Calculated properties

4H-SiC in P63mc, O on C's site, 4H polytype, hexagonal (h) C site, charge +1, 1 unpaired electron / DFT-r2SCAN / nearest-neighbor O–Si distance 1.83 Å / radial force constant of the shortest O–Si pair 3.3 eV/Å² / d(O–Si) for the 2nd–3rd nearest Si atoms 1.85 Å / k_stretch(O–Si) for the 2nd–3rd closest Si atoms to O 2.4 eV/Å² / 4th shortest O–Si interatomic distance 2.59 Å / bond-stretching force constant k between O and its 4th closest Si atom 2.7 eV/Å²
zinc-blende GeSi, O(i), ordered structure, neutral charge state / DFT-r2SCAN / nearest-neighbor O–Si distance 1.61 Å / nearest-neighbor O–Ge distance 1.80 Å / 2nd shortest O-Ge interatomic distance around O 2.89 Å / d(O–Si) for the 2nd–3rd nearest Si atoms 3.06 Å